Compound  Symmetry  System  Functional  Remark  Result
YWC$_2$  Pnma  r2SCAN structure, axes b < a < c  DFT-PBEsol  -  ⟨v$_F$⟩ 4.30 ×10⁵ m/s
reaction Sc(CH$_3$)I$_2$* + H* → ScI$_2$* + CH$_4$* on the Al/Sc-terminated Al$_3$Sc(111) surface  -  -  r2SCAN+rVV10//rev-vdW-DF2  the same calculation in rev-vdW-DF2 missed its lab check; the saddle is only one stage's, and another may be higher; DFT didn't follow the whole path  barrier height from the separately adsorbed reactants 0.89 eV
dimerized Si(100)-(2×1) with one terminal Si-H bond per dimer atom  -  etch step H2O2(g) → H2O (near the surface, with no covalent bond to it) + O (on the site's own Si and its neighbour Si), with the surface's Si-Si parted (the first reaction of H2O2 near the Si-O back bond of (*O)(*Si)(*SiH)SiH; O inserted in one of its back bonds), 1.18 nm² cell  r2SCAN+rVV10  its k-points omit Γ, so the gap may be too wide  vacuum-aligned HOMO level of the starting slab -5.34 eV; pre-reaction lowest unoccupied energy level of the slab with respect to vacuum -3.49 eV
gaseous RhS  -  name: rhodium monosulfide  ωB97M-V without VV10//ωB97X-D3(BJ)  not checked against measurements  mean electronic polarisability at zero frequency 8.17 Å3
AlCl(OH)⁻(g) → Al(OH)(g) + Cl⁻(g)  -  -  ωB97M-V//ωB97X-D3(BJ)  not checked against measurements  D(0 K) 1.29 eV
surface reaction CH$_3$NC(CH$_3$)NC_ads → CH$_2$NC(CH$_3$)NC_ads + H_ads on single-crystal Ru(0001)  -  -  RPBE//rev-vdW-DF2  -  intrinsic activation energy of the surface step, from the adsorbed reactant 0.55 eV
reaction W(Cp)* + H* → W* + CpH* on W(110)  -  -  rev-vdW-DF2  the saddle is only one stage's, and another may be higher; DFT didn't follow the whole path  d$_{TS}$(W-C), breaking bond 3.21 Å; forming C-H bond distance at the TS 1.15 Å; imaginary frequency of the transition state (magnitude, rigid slab) 124 cm⁻¹; q$_{Bader}$(ads) at the TS -1.12 e; zero-point energy correction to the forward activation energy -0.03 eV
the gas-phase reaction RuOF4 → RuF4 + O  -  -  CCSD(T)//PBE0-D3(BJ)  not checked against measurements  ΔH_298K of reaction 333.7 kJ mol⁻¹
aqueous cleavage of the Si-C bond of Si(OH)3-CH=CH2 (a cluster model of a low-k film, as made or after a plasma) by F⁻  -  3 further explicit waters, etchant at 1 mol/L, associative path  ωB97M-V/SMD//B3LYP-D4  this method missed its lab check  free energy of the pre-reaction complex with respect to the isolated reactants at 25 °C 17.7 kJ mol⁻¹; Gibbs free energy of the first transition state (Si-F bond formation) relative to the separated reactants at 25 °C 51.6 kJ mol⁻¹; ΔG$_{IM}$ relative to the sum of the isolated reactants (adduct intermediate, T = 25 °C) 40.7 kJ mol⁻¹; Gibbs energy at 25 °C of the second activated complex (Si–C bond scission and 2 hydrogen transfers) taking the separated reactants as zero 141.2 kJ mol⁻¹; ΔG of the product complex vs. separated reactants (25 °C) -63.8 kJ mol⁻¹
In-Ga-Zn oxide (amorphous, 1:3:6 metal atomic ratio)  -  O atom (bonded to 3 Zn; 3.27 Å from the defect) at an O vacancy (charge +2; the missing O was bonded to 1 Ga and 3 Zn; nearest metals Ga at 2.1 Å, Zn at 2.4 Å, Zn at 2.4 Å, Zn at 2.6 Å and Zn at 2.9 Å)  LAK on r2SCAN geometries  such values missed their lab check; a learned potential made the glass; includes a lasting rearrangement of the glass  ¹⁷O quadrupole coupling constant (C_Q) 4.73 MHz
InGaZnO4  P2/m  Co on Ga's site, with its cations ordered, in its lowest form at each charge  DFT-HSE06  the spin is unsure; the supercell may bias an open shell's anisotropy; not checked against measurements  CTL (+1/0) referenced to the valence band edge, cell volume changed hydrostatically by -1.5% 0.446 eV; CTL (+1/0) referenced to the valence band edge, cell volume changed hydrostatically by +1.5% 0.421 eV; CTL (+1/0) referenced to the valence band edge, -2% in-plane biaxial strain on (001) 0.430 eV; CTL (+1/0) referenced to the valence band edge, +2% in-plane biaxial strain on (001) 0.448 eV; thermodynamic transition level ε(+1/0) relative to the valence band maximum, uniaxial stress along [100] giving -1% strain 0.411 eV; thermodynamic transition level ε(+1/0) relative to the valence band maximum, uniaxial stress along [100] giving +1% strain 0.456 eV
4-layer stack of GaSe in AbbA BccB CaaC AbbA stacking  -  sites lettered from the bottom, anions in capitals  r2SCAN+rVV10  not checked against measurements  calculated E$_g$ 1.71 eV
short-circuited thin-film capacitor of (001)-oriented P4mm KNbO$_3$ contacted by the MoO$_2$ planes of two SrMoO$_3$(001) electrodes  -  17 cation planes thick, ending in KO, cubic perovskite SrMoO3 strained to fit the film, abrupt single-domain model, at the interface that the polarization points toward  r2SCAN+rVV10  not checked against measurements  film–electrode spacing, measured from the outermost cations to the first electrode plane 2.01 Å; interface-plane rumpling on the electrode side 0.07 Å; Bader charge per unit area of the electrode half nearer the interface 0.71 e/nm²; average net Bader charge of the outermost O in the film -1.15 e; signed distance from the film's outermost cation plane to its outermost oxygen atom (outward positive) -0.02 Å
Ir$_4$Si$_5$  P2$_1$/m  -  rev-vdW-DF2  -  enthalpy of formation -0.62 eV atom⁻¹
beta-silicon nitride  P6$_3$/m  Y substitutional on Si, charge -2, spin 1/2, about Cs symmetry  PBEsol on HSE06 geometries  this charge is never the stable one  net spin magnetization summed over all N sites 0.33 electrons; net spin magnetization summed over all Si sites 0.46 electrons; net spin magnetization summed over all Y sites 0.22 electrons
the gas-phase ion-pair formation e⁻ + HMe-amd → CH3NC(CH3)NH⁺ (rearranged) + CH3⁻ + e⁻  -  parent molecule: N,N'-dimethylacetamidine  r2SCAN-D4//ωB97X-D3(BJ)  not checked against measurements  thermodynamic threshold energy at 0 K 9.59 eV
c-indium oxide  -  vanadium substitutional on In, on the In site with 6 O neighbours at a mean 2.19 Å, net spin 0 μB at charge +2 and 1 μB at charge +1  DFT-HSE06  -  configuration coordinate displacement ΔQ for the +2/+1 transition 2.46 amu^½ Å; peak atomic displacement for the +2/+1 charge-state pair 0.13 Å
substitutional Cu on the Zr site in amorphous Cu$_{50}$Zr$_{50}$  -  mean over sites  DFT-r2SCAN  not checked against measurements; a learned potential made the glass; only 1 site gave a value  substitutional energy with respect to bulk copper and bulk zirconium 0.59 eV
GaN (wurtzite), Li content 8.33% and Ta content 8.33% of cation sites  -  stress-free, one quasi-random Ga40Li4Ta4N48 cell  DFT (LDA)  not checked against measurements  v$_L$ along c at constant D 6.78 km/s
gas-phase dissociation MoMeF5 → MoF5 + CH3  -  -  r2SCAN-D4//ωB97X-D3(BJ)  not checked against measurements  0 K bond dissociation energy 1.22 eV
amorphous In-Ga-Zn oxide (In:Ga:Zn = 2:1:1)  -  H atom (neighbours Ga at 1.62 Å (which has 3 O), Zn at 1.99 Å (4 O); nearest O at 2.55 and 2.68 Å) at an O vacancy holding one H (charge +1; as H on metal; the missing O was bonded to 2 Ga and 1 Zn; nearest metals Ga at 1.8 Å, Zn at 1.9 Å, Ga at 2.6 Å, Ga at 2.7 Å and Ga at 3.7 Å)  DFT-r2SCAN  such values missed their lab check, which had only other elements; a learned potential made the glass  ²H quadrupolar coupling constant (C_Q) 0.057 MHz; EFG asymmetry parameter η 0.28
surface reaction CH$_3$N(CH)CH$_2$_ads → CH$_3$N(CH)CH_ads + H_ads on single-crystal Mo(110)  -  -  RPBE//rev-vdW-DF2  not checked against measurements  reaction energy for separately adsorbed reactants and products -0.35 eV
single O vacancy near where Al$_2$O$_3$ meets the As-terminated (001) face of GaAs  -  1.8 Å into the amorphous Al2O3 from interface 1, the upper As-terminated (001) face of GaAs against Al2O3, total charge +1, reaction: H in the O vacancy → the vacancy + H on a nearby anion  r2SCAN + harmonic transition-state theory  one path at one site in one model; only H's modes are counted; no tunnelling; not checked against measurements  factor by which the forward reaction is faster with hydrogen than with deuterium at 125 °C 2.0; factor by which the forward reaction is faster with hydrogen than with deuterium at 400 °C 1.6; factor by which the reverse reaction is faster with hydrogen than with deuterium at 125 °C 3.8; factor by which the reverse reaction is faster with hydrogen than with deuterium at 400 °C 2.3
the transition state for diffusion of F into the Si-terminated CoSi2(111) surface  -  the most weakly bound atom of an adsorbed layer of 4.0 F atoms/nm² (2 per cell), with the others left on the surface, between its most stable site up to 2.58 Å deep and that 2.58 to 5.16 Å deep  rev-vdW-DF2  a whole plane shifted sideways, so it may depend on the slab's size; the saddle leads to a state with a displaced host atom  ν$_⊥$(F) (lower of two modes perpendicular to the path, fixed host) 251 cm⁻¹; frozen-host vibration frequency of the fluorine atom for the harder of its two modes transverse to the path 515 cm⁻¹
methylated a-SiO$_2$ (SiOCH model) with 2.8 Si-CH$_3$ and 1.4 OH per nm²  -  (dimethylamino)dimethyl(3,3,3-trifluoropropyl)silane adsorbed, 1.45 nm² cell  ωB97M-V//r2SCAN+rVV10  not checked against measurements; one patch of a glass that a learned potential made; the slab may have a lower form  molecular adsorption energy (negative if bound) -0.91 eV
cobalt aluminide (CoAl)  Pm$\bar{3}$m  random distribution of cobalt vacancies, 11.8 per 100 lattice sites, or 24% of the Co sites, atoms at rest, averaged over directions  LDA + Kubo-Greenwood on PBEsol geometries  not checked against measurements  residual electrical resistivity 104 μΩ cm; residual resistivity per unit defect concentration 8.8 μΩ cm per % of sites
amorphous HfO2 with 6.7 OH per nm²  -  reaction Hf(NMe2)4 → HfC8H24N4(H)* (in which the surface's O-H bond parts, with what it took from the surface in brackets; Hf(NMe2)4 = tetrakis(dimethylamido)hafnium) at a full inhibitor layer of aniline (bound by aniline + OH* → C6H6N* + H2O; 4.2 per nm²), less one molecule per cell,, 1.19 nm² cell, gas at 10 Pa  transition-state theory on HSE06-D3(BJ)//r2SCAN+rVV10  not checked against measurements; from a constrained structure, not a true saddle; one patch of a glass that a learned potential made; with estimated vibrations  activation energy for reaction out of the adsorbed state from the Arrhenius equation at 250 °C 0.18 eV; log10 of the first-order rate constant for reaction of the adsorbed species, in s⁻¹, at 250 °C 8.1; log10 k$_r$ (reverse reaction, k$_r$ in s⁻¹) at 250 °C 12.4; log10(forward TOF / s⁻¹) at 250 °C, without the back reaction 1.7
Si–O bond cleavage in Si(OSiH$_3$)F$_2$-OSiH$_3$ (a cluster model of SiO$_2$) by F⁻ in aqueous solution  -  3 further explicit waters, etchant at 1 mol/L, associative path  ωB97M-V/SMD//B3LYP-D4  this method missed its lab check; in ωB97M-V/SMD it lies below a neighboring minimum, so is no barrier from that side  Gibbs free energy of the first transition state (Si-F bond formation) relative to the separated reactants at 25 °C 14.6 kJ mol⁻¹
aqueous conversion of [Cu(C6H5O7)(H2O)3]⁻ (octahedral, doublet, ligand bound by 1 alcohol OH and 2 carboxyl O, protonated at coordinated alcohol O) to [Cu(C6H5O7)(H2O)4]⁻ (octahedral, doublet, ligand bound by 1 alcohol OH and 1 carboxyl O, protonated at coordinated alcohol O)  -  balanced by liquid water; ligand, in any protonation state: citrate  PBE0-D3(BJ)/SMD//B3LYP-D4 with no outer waters  not checked against measurements  standard Gibbs energy change at 25 °C 18.1 kJ mol⁻¹
otherwise H-covered 4H-SiC(11-20)  -  reaction PH2* → PH* + H* (decomposition of an adsorbed fragment; the group's H moves to a surface C atom that is bonded to its site) at two bonded surface atoms (Si-PH2 and bare C), 1.07 nm² cell  rev-vdW-DF2//r2SCAN+rVV10  r2SCAN+rVV10 missed its lab check on barriers  ΔE‡ 0.91 eV; energy barrier of the reverse step 1.73 eV
one Ni atom on a free-standing trigonal-prismatic (1H) WS$_2$ monolayer missing one S atom from its upper face  -  -  rev-vdW-DF2 on r2SCAN+rVV10 geometries  not checked against measurements  energy barrier for penetration through the sheet from above, measured from the landing site 4.80 eV; penetration barrier from below, relative to the landing site 3.54 eV
fluorinated alpha-Al$_2$O$_3$(0001), 10.2 F/nm²  -  reaction AlI2* + F* → Al vacancy + AlFI2(g) at a top Al atom (originally bonded to 3 F and 3 O), in a rebuilt form of the surface, 1.37 nm² cell  RPBE//r2SCAN+rVV10  not checked against measurements; a state may be metastable; the starting site has a lower form; the surface has many rebuilt forms, and lower ones may exist  etch product desorption energy 2.39 eV